- silver silicide (Ag7Si) in #225: vdW-DF-cx formation energy per atom 0.1 eV/atom
- Mg2STe in #122: PBEsol (remark: without LO-TO splitting) highest optical phonon frequency at Γ 332 1/cm
- Ra2AsI in #166, -2% uniaxial deformation along [11-20]: r2SCAN lowest Γ-point phonon frequency excluding acoustic modes (imaginary reported as negative) 49.15 1/cm, average ε_∞ 5.327, long-wavelength refractive index n_∞ averaged over polarisation directions 2.308
- Ni2AuGa intermetallic in #123: PET-OMat-S (machine-learned potential) formation energy per atom -0.2 eV/atom
- ScGe2NbO6 in #38: HSE06 calculated band gap 4.0 eV
- α-O in #12: HSE03 magnetization M 1.0 μ_B/atom
- KRbSrZn2Se4 in #8: HSE06 calculated lowest direct bandgap 2.686 eV
- WAu5 intermetallic in #155: PBEsol bulk modulus B_0 202 GPa
- Zn2NH in R-3m: PET-OMAD-S (machine-learned potential) (remark: without LO-TO splitting) highest optical phonon frequency at Γ 975 1/cm
- gallium aluminum oxide (GaAlO3) in #148: r2SCAN+D3(BJ)-ATM mean atomic volume 9 Å^3/atom
- cadmium germanide (CdGe2) in #166: MACE-MPA-0 (machine-learned potential) highest Γ-point phonon frequency of the simulation cell 194.6 1/cm
- Sn4Se5Te3 in #156: HSEsol calculated band gap 0.0 eV
- scandium cadmium carbide (Sc2Cd2C) in #166: PET-OMat-S (machine-learned potential) (remark: without LO-TO splitting) highest optical phonon frequency at Γ 479 1/cm
- CaGe4O9 in #5: HISS mean atomic volume 12 Å^3/atom
- Rb2MnCl5Br in I4mm: PBEsol+U m_e* 0.70 mₑ
- KGeO2H in #63: r2SCAN mean atomic volume 23 Å^3/atom